Simulation summary

With HSE06 on r²SCAN+rVV10 geometries, we obtain for a slab model of the tetragonal Hf0.5Zr0.5O2 (110) surface (P42/nmc, free-standing, 6 cation layers) (indexed on a 3.6 × 3.6 × 5.2 Å cell, Hf and Zr in alternate planes, at +3% biaxial strain, bare, held to its symmetry) (remark: not checked against measurements) an energy of the equally strained crystal that it was cut from relative to the bulk monoclinic (P21/c) phase without strain of 198.1 meV per cation.
Calculations on tantalum on the ruthenium sublattice at the γus configuration for (10-10) slip by 1/3[-12-10] in hexagonal Ru (elemental ruthenium) (P6_3/mmc) with DFT (r2SCAN) (remark: not checked against measurements; the reference site may not be converged) yield a segregation energy (on the site nearest the fault plane, negative if bound) of -0.548 eV.
With B2GP-PLYP-D3(BJ)//ωB97X-D3(BJ), we obtain for gaseous Ru(dmbd) (name: (2,3-dimethylbutadiene)ruthenium) (remark: not checked against measurements) a vertical ionization energy of 6.26 eV, an adiabatic ionization energy of 6.15 eV, a vertical electron affinity of 0.31 eV, an adiabatic electron affinity of 0.35 eV and an anion vertical detachment energy of 0.33 eV.
Calculations on SiHMe3 adsorbed on bare cubic TaN(100), distorted (coverage 0.65 per nm², reacted: split into SiC3H9 (on N) and H (on Ta), 1 Si-H bond opened) with r²SCAN+rVV10 (remark: this method missed its lab check; the thin slab distorts; the surface is metastable, as it has a lower form; other products may be lower) yield a reactive adsorption energy from the gas (negative if exothermic) of -1.40 eV.
Calculations on an O atom (bonded to 3 Ga; 3.83 Å from the defect) at interstitial H (charge -1; as a hydroxyl; nearest metals Zn at 2.3 Å, Ga at 2.4 Å, Ga at 2.4 Å, In at 2.8 Å and In at 2.9 Å) in a-InGaZnO (In:Ga:Zn = 2:2:1) with LAK on r²SCAN geometries (remark: such values missed their lab check; a learned potential made the glass; it may ionize in a larger cell; metals trap two of the electrons, and in HSE06 such forms are almost never as stable as charge +1) yield a quadrupole coupling C_Q of ¹⁷O of 4.29 MHz.
With DFT (LDA), we obtain for wurtzite AlN with 16.7% In on the cation sublattice, the In atoms occupying only every other basal plane (no applied stress or strain, Al40In8N48 cell, mono-domain) (remark: not checked against measurements) an elastic constant C11 of 354 GPa, an elastic constant C12 of 136 GPa, an elastic constant C13 of 110 GPa, an elastic constant C33 of 360 GPa and an elastic constant C44 of 97 GPa.
Calculations on a neutral F atom interacting with a neutral Cs atom in vacuum (positive sign corresponds to δ+ on Cs, lowest electronic state obtained) with scalar-relativistic r²SCAN yield a dipole moment (1.8 Å apart) of 2.79 D and a dipole moment (2 Å apart) of 4.69 D.
Calculations on a defect pair of an O-for-C substitution and a vacancy on the Si sublattice in 4H-carborundum (4H crystal, complex on hexagonal (h) carbon and cubic (k) silicon sites, Q = +1, electron spin 3/2, roughly Cs geometry) with hybrid DFT (HSE06) (remark: such values missed their lab check; a state with opposed spins is lower; not HSE06's ground state; not corrected for spin contamination; values under 150 MHz may be the supercell's) yield a zero-field splitting D (spin-spin part only) of 1376 MHz and a size of the zero-field splitting E (spin-spin part only) of 3 MHz.
With HSE06 on r²SCAN geometries, we obtain for an O atom (bonded to 2 In and 2 Zn; 3.91 Å from the defect) at interstitial H (charge +1; as a hydroxyl; nearest metals Zn at 2.2 Å, Zn at 2.4 Å, Zn at 2.5 Å, Ga at 2.5 Å and In at 2.7 Å) in a-InGaZnO (In:Ga:Zn = 1:1:2) (remark: such values missed their lab check; a learned potential made the glass; the sign means little, as η is near 1) a quadrupole coupling C_Q of ¹⁷O of -1.79 MHz.
With DFT (r2SCAN), we obtain for an O vacancy with 2 N in place of 2 O beside it near the interface of amorphous Al2O3 on amorphous In3GaZn2O8 (0.4 Å into the amorphous In3GaZn2O8 from interface 1) (remark: one site in one model; the glass itself may hold the carrier; includes a wider rearrangement of the stack; an unsure charge correction; the same calculation in HSE06 missed its lab check) a transition level above valence band of amorphous In3GaZn2O8 (+4/+1) of 0.73 eV.
Calculations on an In atom (neighbours O at 2.08, 2.13, 2.16 and 2.20 Å; H at 1.85 Å; nearest metal Zn at 2.81 Å; 1.85 Å from the defect) at interstitial H (charge -1; as H on metal; nearest metals In at 1.9 Å, Zn at 1.9 Å, Zn at 3.0 Å, In at 3.1 Å and In at 3.3 Å) in a-InGaZnO (In:Ga:Zn = 5:1:6) with LAK on r²SCAN geometries (remark: such values missed their lab check, which had only other elements; a learned potential made the glass; usually not the lowest form at this charge) yield a quadrupole coupling C_Q of ¹¹⁵In of -177 MHz and a field-gradient asymmetry η of 0.46.
With DFT (r2SCAN), we obtain for monoclinic (P21/c) ZrO2 with Ge on 12.5% of the cation sites (stress-free, one quasi-random Zr28Ge4O64 cell) (remark: not checked against measurements; the monoclinic phase is strongly distorted) a shortest edge of the pseudocubic cell of 5.116 Å, a middle edge of the pseudocubic cell of 5.123 Å and a longest edge of the pseudocubic cell of 5.373 Å.
With transition-state theory on CCSD(T)//PBE0-D3(BJ) with Lindemann falloff, we obtain for the gas-phase reaction CH2NH → HCN + H2 (remark: the same calculation in ωB97M-V missed its lab check on main-group rates) a log10 of the rate constant in s⁻¹ (300 °C, in 100 Pa of N2) of -24.3.
Calculations on the reaction Sc* + 3 F* + Hacac(g) → Sc vacancy + ScF2(acac)(g) + HF(g) at a top Sc atom (originally bonded to 5 F) on ScF3(100), fivefold site (cell area 1.62 nm²) with RPBE//r²SCAN+rVV10 (remark: r2SCAN+rVV10 missed its lab check on which materials etch; the vacancy's form may be peculiar to r2SCAN+rVV10) yield an overall reaction energy per atom removed of 3.97 eV.
Calculations on Ru substituting for Al at the Σ5 (210)[001] symmetric tilt grain boundary in L12 Al3Sc (number of solute atoms per unit GB area = 0.89 nm⁻²) with RPBE (remark: not checked against measurements) yield a segregation energy from the same sort of site in bulk Al3Sc (negative if bound) (most stable site) of -0.85 eV.
With r²SCAN + Landauer transport, we obtain for Ta at the Σ11 (113)[1-10] STGB of Ir (fcc) (substitutional at Ir site, 2.72 solute atoms/nm²) (remark: this method missed its lab check on pure metals' clean boundaries; may not be converged) a specific resistance added to the clean boundary's of 0.15 fΩ m², a specific resistance of 0.435 fΩ m², a mean electron reflection probability of 47.0 % and a Landauer conductance per area of 1.080 ×10¹⁵ S/m².